crystal  system  method  remark  result
unsupported 6-cation-layer ZrO<sub>2</sub> (001) slab cleaved from the monoclinic P21/c phase  clean surface, 2×1 supercell  r²SCAN+rVV10  this method missed its lab check  change from the bulk in the spacing between cation layers 1 and 2 (counted from the surface, mean of both faces) -1.4 %; change from the bulk in the spacing between cation layers 2 and 3 (counted from the surface, mean of both faces) 1.4 %; change from the bulk in the spacing between cation layers 3 and 4 (counted from the surface, mean of both faces) 1.4 %
unsupported 12-cation-layer HfO<sub>2</sub> (011) slab cleaved from the monoclinic P21/c phase  without adsorbed species  r²SCAN+rVV10  this method missed its lab check  change from the bulk in the spacing between cation layers 1 and 2 (counted from the surface, mean of both faces) -17.6 %; change from the bulk in the spacing between cation layers 2 and 3 (counted from the surface, mean of both faces) 6.1 %; change from the bulk in the spacing between cation layers 3 and 4 (counted from the surface, mean of both faces) -2.8 %; change from the bulk in the spacing between cation layers 4 and 5 (counted from the surface, mean of both faces) 0.9 %; change from the bulk in the spacing between cation layers 5 and 6 (counted from the surface, mean of both faces) -0.6 %; change from the bulk in the spacing between cation layers 6 and 7 (counted from the surface, mean of both faces) 0.3 %
free-standing Hf<sub>0.5</sub>Zr<sub>0.5</sub>O<sub>2</sub> slab (parent phase: tetragonal P42/nmc, orientation: (112), cation layers: 8)  indexing cell 3.6 × 3.6 × 5.2 Å, alternate-plane Hf/Zr order, substitution per face: 3 NH for O per 37 Å²  r²SCAN+rVV10  not checked against measurements  change from the bulk in the spacing between cation layers 1 and 2 (counted from the surface, mean of both faces) -14.2 %; change from the bulk in the spacing between cation layers 2 and 3 (counted from the surface, mean of both faces) 4.3 %; change from the bulk in the spacing between cation layers 3 and 4 (counted from the surface, mean of both faces) 0.9 %; change from the bulk in the spacing between cation layers 4 and 5 (counted from the surface, mean of both faces) -1.0 %
freestanding anatase (I41/amd) TiO<sub>2</sub> (001) slab with 6 cation layers  under +2% biaxial strain, clean surfaces  r²SCAN+rVV10  this method missed its lab check  change from the bulk in the spacing between cation layers 1 and 2 (counted from the surface, mean of both faces) -2.9 %; change from the bulk in the spacing between cation layers 2 and 3 (counted from the surface, mean of both faces) 0.5 %; change from the bulk in the spacing between cation layers 3 and 4 (counted from the surface, mean of both faces) 0.0 %